[optB88-vdW//r2SCAN+rVV10] clean c-TaN(100), distorted, inhibitor layer of bis(dimethylamino)dimethylsilane (bound by SiMe2(NMe2)2 → SiC4H12N* + C2H6N*), 1.54 nm² surface unit cell (remark: r2SCAN+rVV10 missed its lab check on layers' densities and losses; its electronic state is in doubt): saturation coverage (until sites run out or further molecules gain over 0.7 eV less than the first) = 1.3 molecules per nm²
[r2SCAN+rVV10] clean TiN(100) surface, inhibitor layer of phenol (bound by phenol → C6H5O* + ½ H2), 1.78 nm² surface unit cell (remark: this method missed its lab check on layers' densities and losses; its electronic state is in doubt): saturation coverage (until sites run out or further molecules gain over 1.3 eV less than the first) = 5.6 molecules per nm²